When tetragonal Ga$_{2}$OY$_{4}$ (space group I4/mmm) is calculated with PBEsol, the bulk modulus is 78 GPa.
When cubic IrSiSr (space group P2$_{1}$3) is calculated with PBEsol, the bulk modulus is 90 GPa.